Simulation summary

| formula | space group | system | method | remark | surface energy [J/m2] |
|---|---|---|---|---|---|
| Tl6Si2O7(11-20) | #147 | - | r2SCAN | - | 0.21 |
| Ag2CaO4(211) | #88 | - | r2SCAN+rVV10 | - | 1.37 |
| Zr8Al | I4/mmm | (301) surface | r2SCAN | - | 1.65 |
| Al2BiAs | P-4m2 | (112) surface | r2SCAN+rVV10 | - | 0.67 |
| MgCdGe2P4 | I-4 | (110) surface | r2SCAN+rVV10 | - | 0.90 |
| Nb4CoSi | P4/mcc | (201) surface, no spin | r2SCAN | - | 2.71 |
| ordered MoSe0.5S1.5(10-15) | #156 | - | r2SCAN+rVV10 | may be polar | 1.19 |
| ordered Ba0.5Sr0.5PbO3(211) | #31 | - | r2SCAN | - | 0.97 |
| Bi2Te2S | Pnma | (100) surface | r2SCAN+rVV10 | - | 0.25 |
| SnIn4S4(111) | #205 | - | r2SCAN | perhaps lowered by a distortion | 0.61 |
| Bi6Al2Ca5(201) | #55 | - | r2SCAN | - | 0.50 |
| Cu2NdGe2(112) | #139 | - | r2SCAN | - | 1.29 |